Ni₃CoFe₂ (Cmmm, orthorhombic)
functional: DFT-r2SCAN
elastic tensor component C11: 252 GPa
elastic tensor component C12: 184 GPa
elastic tensor component C13: 161 GPa
elastic tensor component C22: 254 GPa
elastic tensor component C23: 154 GPa
elastic tensor component C33: 316 GPa

OsRb₂O₂Cl₄ (I4/mmm, tetragonal)
functional: DFT-HSE06
calculated direct gap E_g^dir: 3.20 eV
calculated electronic band gap E_g with SOC included: 3.14 eV
calculated smallest direct gap including spin–orbit coupling (SOC): 3.15 eV

RbInH2 (Cmcm)
functional: DFT-r2SCAN
c-axis hole effective mass: 0.092 m0
m_h* (∥ a): 13 m0
b-axis hole mass m_h,b: 28 m0

C₁₂H₁₄N₄O₄ (Fdd2, orthorhombic)
functional: r²SCAN+rVV10
cell volume per atom: 8.9 A^3/atom